1. 2H-MoSe2 (P63/mmc) doped on the Se site to O/(O + Se) = 6.25% (2.0×10²¹ cm⁻³), bulk layered crystal, periodic array of neutral dopants, at the undoped r2SCAN+rVV10 lattice, no spin-orbit coupling: HSE06 on r2SCAN+rVV10 geometries (remark: not checked against measurements; other states lie between the host-like edges) calculated E_g between filled and empty bands (doped supercell, sampled k-points) 1.002 eV
2. β-Ga2O3 (C2/m) with P on 4.17% of the Ga sites (1.6×10²¹ cm⁻³), periodic array of neutral dopants, site beside 4 O, at the undoped r2SCAN lattice, site symmetry m, no spin-orbit coupling: HSE06 on r2SCAN geometries (remark: not checked against measurements; another form is close in energy, and other methods may prefer it) calculated E_g between filled and empty bands (doped supercell, sampled k-points) 1.712 eV